First-principles data

compound; symmetry; case; method; remark; result
Ba2ZrRuO6; Fm-3m; -; revPBE; -; volume per atom 14.3 Å³/atom
NaZnAs; P4/nmm; Pb_Zn, 1 of 8 replaced; r²SCAN; -; substitution energy 2.24 eV
Be4CuZn; F-43m; neutral V_Cu, 48 atoms per supercell, pure elements as reference; GGA-PBEsol; doubtful: it includes the strain energy of another functional's geometry; E_form 2.41 eV
Nb3Bi; Pm-3n; -; r²SCAN; -; "Poisson's ratio νH in the Hill approximation 0.318; longitudinal sound velocity vl (polycrystalline) 4.971 km s⁻¹; vt (polycrystal) 2.567 km s⁻¹; Debye temperature derived from elastic moduli 319.7 K"